DFT results

r²SCAN on r²SCAN+rVV10 geometries run on Ir(111) with one fcc-bound O atom per four top-layer Ir atoms (2×2 periodicity), surface Ir atom (bonded to 9 Ir, and to N of the adsorbate; 1.0 Å below the adsorbate-free surface's top heavy atom; one of 2 alike) beside intact adsorbed Ti(NMe2)4, adsorption density 0.98 nm⁻² (remark: partly dissociated, with a bond stretched by over 18%) finished: Q_Bader of Ir (ground state) = 0.16 e, final-state Bader charge of Ir, including the core-hole charge = -0.01 e